Calculated properties

| Crystal | System | Method | Remark | Result |
|---|---|---|---|---|
| F-substituted α-Ga2O3 (R-3c) ([F] = 1.3×10²¹ cm⁻³, 2.08% of O sites) | periodic dopants in the neutral charge state, lattice vectors of the r2SCAN-relaxed undoped host, spin-orbit effects omitted | HSE06 on r2SCAN geometries | not checked against measurements | Fermi energy above the conduction band edge for jellium doping of the pure host to the same electron density 1.335 eV |
| Sb-doped Si3Ge (P-4m2, 1.04% of Si sites substituted, 3.8×10²⁰ cm⁻³) | ordered alloy host, neutral periodic dopants, site surrounded by 2 Si and 2 Ge, undoped r2SCAN lattice kept, Wyckoff site symmetry mm2, no SOC | HSE06 on r2SCAN geometries | not checked against measurements; another form is close in energy, and other methods may prefer it; the sampled k-points may miss some valleys | EF − EC 0.301 eV |
| Te-doped BAs (F-43m, 6.25% of As sites substituted, 2.3×10²¹ cm⁻³) | periodic dopants in the neutral charge state, lattice vectors of the r2SCAN-relaxed undoped host, spin-orbit effects omitted | TASK on r2SCAN geometries | not checked against measurements | Fermi energy above the conduction band edge for jellium doping of the pure host to the same electron density 0.468 eV |
| ZnO (P63mc) at a doping level of 2.6×10²¹ cm⁻³ (6.25% substitution of Zn by As) | periodic array of neutral dopants, undoped r2SCAN lattice, site symmetry m, no SOC | HSE06 on r2SCAN geometries | not checked against measurements | Fermi energy above the conduction band edge for jellium doping of the pure host to the same electron density 1.854 eV |
| cubic SrTiO3 (Pm-3m) with Y on 12.5% of the Sr sites (2.1×10²¹ cm⁻³) | periodic array of neutral dopants, at the undoped r2SCAN lattice, no spin-orbit coupling | LAK on r2SCAN geometries | not checked against measurements; forms that distort the whole host were lower | penetration of the Fermi level into the rigid conduction band of the undoped host filled with as many electrons 0.214 eV; density of states at EF with the host bands unperturbed and EF shifted to give the same electron concentration 1.7e+22 per eV per cm³ |
| InGaZnO4 (space group R3m) doped with 1.4×10²¹ cm⁻³ Ge on 11.1% of the Zn sites | Ga/Zn layer-ordered crystal, periodic neutral dopants on Cs sites, pristine r2SCAN cell, no SOC | LAK on r2SCAN geometries | not checked against measurements | EF − EC 1.838 eV |
| c-SrTiO3:Ta (Pm-3m) with Ta_Ti on 6.25% of Ti sites, 1.0×10²¹ cm⁻³ | periodic dopants in the neutral charge state, lattice vectors of the r2SCAN-relaxed undoped host, spin-orbit effects omitted | LAK on r2SCAN geometries | not checked against measurements; forms that distort the whole host were lower | Fermi energy above the conduction band edge for jellium doping of the pure host to the same electron density 0.149 eV |
| crystalline InGaZnO4 (R3m) containing 7.7×10²⁰ cm⁻³ of substitutional Nb on 6.25% of the In positions | Ga–Zn layer-segregated crystal, periodically repeated neutral dopant, fixed undoped r2SCAN cell, 3m-symmetric site, no spin–orbit coupling | LAK on r2SCAN geometries | not checked against measurements; another form is close in energy, and other methods may prefer it | Fermi energy above the conduction band edge for jellium doping of the pure host to the same electron density 0.973 eV |